Computed values

amorphous 57.1SiO<sub>2</sub>·14.3Li<sub>2</sub>O·28.6SrO by r2SCAN+rVV10 (remark: a learned potential made the glass; this method failed its lab check; its conductivities tend to be low) => κ<sub>AF</sub> at 100 K 0.373 W/mK, κ<sub>AF</sub> at 150 K 0.498 W/mK, κ<sub>AF</sub> at 200 K 0.586 W/mK, κ<sub>AF</sub> at 250 K 0.649 W/mK, κ<sub>AF</sub> at 400 K 0.758 W/mK, κ<sub>AF</sub> at 500 K 0.797 W/mK
amorphous B61H31N8 at 1.175 g/cm³ by r2SCAN+rVV10 (remark: a learned potential made the glass; this method failed its lab check; its conductivities tend to be low) => κ<sub>AF</sub> at 600 K 0.474 W/mK
a-Si<sub>0.82</sub>Y<sub>0.18</sub>O<sub>0.975</sub>N<sub>0.623</sub> by r2SCAN+rVV10 (remark: a learned potential made the glass; this method failed its lab check; its conductivities tend to be low) => κ<sub>AF</sub> at 600 K 1.12 W/mK
amorphous 61.5HfO<sub>2</sub>·35.9SrO·2.6Sc<sub>2</sub>O<sub>3</sub> by r2SCAN+rVV10 (remark: a learned potential made the glass; this method failed its lab check; its conductivities tend to be low) => κ<sub>AF</sub> at 100 K 0.378 W/mK, κ<sub>AF</sub> at 150 K 0.501 W/mK, κ<sub>AF</sub> at 200 K 0.589 W/mK, κ<sub>AF</sub> at 250 K 0.651 W/mK, κ<sub>AF</sub> at 400 K 0.748 W/mK, κ<sub>AF</sub> at 500 K 0.777 W/mK
an amorphous solid of 43.1% SiO2, 56.9% PbO by moles by r2SCAN+rVV10 (remark: a learned potential made the glass; this method failed its lab check; its conductivities tend to be low) => κ<sub>AF</sub> at 600 K 0.450 W/mK
a-As<sub>5</sub>Te<sub>58</sub>S<sub>37</sub> by r2SCAN+rVV10 (remark: a learned potential made the glass; this method failed its lab check; its conductivities tend to be low) => κ<sub>AF</sub> at 100 K 0.133 W/mK, κ<sub>AF</sub> at 150 K 0.139 W/mK, κ<sub>AF</sub> at 200 K 0.141 W/mK, κ<sub>AF</sub> at 250 K 0.142 W/mK, κ<sub>AF</sub> at 400 K 0.144 W/mK, κ<sub>AF</sub> at 500 K 0.144 W/mK
a-Al<sub>0.55</sub>Hf<sub>0.24</sub>Si<sub>0.21</sub>O<sub>1.089</sub>N<sub>0.424</sub> by r2SCAN+rVV10 (remark: a learned potential made the glass; this method failed its lab check; its conductivities tend to be low) => κ<sub>AF</sub> at 100 K 0.370 W/mK, κ<sub>AF</sub> at 150 K 0.566 W/mK, κ<sub>AF</sub> at 200 K 0.719 W/mK, κ<sub>AF</sub> at 250 K 0.834 W/mK, κ<sub>AF</sub> at 400 K 1.03 W/mK, κ<sub>AF</sub> at 500 K 1.10 W/mK
amorphous 87.6ZnO·12.4Ga<sub>2</sub>O<sub>3</sub> by r2SCAN+rVV10 (remark: a learned potential made the glass; this method failed its lab check; its conductivities tend to be low) => κ<sub>AF</sub> at 600 K 0.836 W/mK
a-Sb<sub>10</sub>Te<sub>90</sub> by r2SCAN+rVV10 (remark: a learned potential made the glass; this method failed its lab check; its conductivities tend to be low) => κ<sub>AF</sub> at 600 K 0.151 W/mK
a-Ge<sub>15</sub>Sb<sub>18</sub>Se<sub>67</sub> by r2SCAN+rVV10 (remark: a learned potential made the glass; this method failed its lab check; its conductivities tend to be low) => κ<sub>AF</sub> at 100 K 0.129 W/mK, κ<sub>AF</sub> at 150 K 0.137 W/mK, κ<sub>AF</sub> at 200 K 0.140 W/mK, κ<sub>AF</sub> at 250 K 0.142 W/mK, κ<sub>AF</sub> at 400 K 0.144 W/mK, κ<sub>AF</sub> at 500 K 0.144 W/mK
a-As<sub>39</sub>Se<sub>61</sub> by r2SCAN+rVV10 (remark: a learned potential made the glass; this method failed its lab check; its conductivities tend to be low) => κ<sub>AF</sub> at 100 K 0.130 W/mK, κ<sub>AF</sub> at 150 K 0.139 W/mK, κ<sub>AF</sub> at 200 K 0.143 W/mK, κ<sub>AF</sub> at 250 K 0.146 W/mK, κ<sub>AF</sub> at 400 K 0.148 W/mK, κ<sub>AF</sub> at 500 K 0.149 W/mK
a-Ge<sub>32</sub>Se<sub>44</sub>S<sub>24</sub> by r2SCAN+rVV10 (remark: a learned potential made the glass; this method failed its lab check; its conductivities tend to be low) => κ<sub>AF</sub> at 100 K 0.137 W/mK, κ<sub>AF</sub> at 150 K 0.148 W/mK, κ<sub>AF</sub> at 200 K 0.154 W/mK, κ<sub>AF</sub> at 250 K 0.157 W/mK, κ<sub>AF</sub> at 400 K 0.161 W/mK, κ<sub>AF</sub> at 500 K 0.162 W/mK
a-Ge<sub>28</sub>Sb<sub>5</sub>Te<sub>24</sub>Se<sub>43</sub> by r2SCAN+rVV10 (remark: a learned potential made the glass; this method failed its lab check; its conductivities tend to be low) => κ<sub>AF</sub> at 600 K 0.139 W/mK
amorphous 45MgO·31HfO<sub>2</sub>·24ZrO<sub>2</sub> by r2SCAN+rVV10 (remark: a learned potential made the glass; this method failed its lab check; its conductivities tend to be low) => κ<sub>AF</sub> at 100 K 0.434 W/mK, κ<sub>AF</sub> at 150 K 0.634 W/mK, κ<sub>AF</sub> at 200 K 0.781 W/mK, κ<sub>AF</sub> at 250 K 0.885 W/mK, κ<sub>AF</sub> at 400 K 1.04 W/mK, κ<sub>AF</sub> at 500 K 1.09 W/mK
a-Sb<sub>43</sub>Se<sub>57</sub> by r2SCAN+rVV10 (remark: a learned potential made the glass; this method failed its lab check; its conductivities tend to be low) => κ<sub>AF</sub> at 600 K 0.198 W/mK
amorphous Si52Y37Al11 oxide by r2SCAN+rVV10 (remark: a learned potential made the glass; this method failed its lab check; its conductivities tend to be low) => κ<sub>AF</sub> at 600 K 0.880 W/mK